Simulation summary

Compound  Symmetry  Case  Method  Remark  Result
Ti$_5$Fe$_{11}$O$_{24}$  P1  -  r2SCAN meta-GGA  the magnetic order is undecided  magnetic moment 0.30 Bohr magnetons per atom
NiCd  Fd-3m  (111) surface  r2SCAN meta-GGA  -  E$_{ads}$(H) from r2SCAN -0.38 eV; energy of adsorption of CO (r²SCAN meta-GGA) -2.145 eV; r²SCAN adsorption energy difference ΔE_H − ΔE_CO 1.77 eV
InHo$_2$Se  Cmcm  (111) facet  r2SCAN meta-GGA  -  surface energy per unit area 0.74 J m-2
ilmenite-type ZnSnO3  R-3  face: (0 1 2)  a search for surface states (r2SCAN)  -  calculated electronic gap of the surface 1.95 eV